Experimentally, unstrained CaSb2O6 (layered structure, P-31m) has a band gap of 3.6 eV. HSE06@PBE gives PbSb2O6-type CaSb2O6 (P-31m) (-1.5% biaxial strain in the (0001) plane) a calculated band gap of 4.92 eV.

hybrid DFT (HSE06) predicts that CuAuTa (P-6m2) has a calculated band gap of 0.00 eV.